First-principles data

formula	symmetry	case	theory	remark	result
Al2GaB3N3P3	P31m	-	PBE0@PBE	-	computed smallest direct gap 2.466 eV
α-tin	-	-	GGA-PBE	doubtful	density of states within about 0.2 eV of the Fermi level 0.057 states/eV per atom
Al₅GaP₂Sb₄	Cm	neutral Sb monovacancy (V_Sb) (site 2 of 4), relative to the pure elements, supercell of 36 atoms	GGA-PBEsol	doubtful	defect formation energy 2.3 eV
As₂GaIn₂P(010) surface	Cm	4.2 Å slab	GGA-PBEsol	-	mean distance to the nearest neighbour 2.416 Å; distance between the film's outermost nuclei 2.762 Å; shortest distance between two atoms 2.326 Å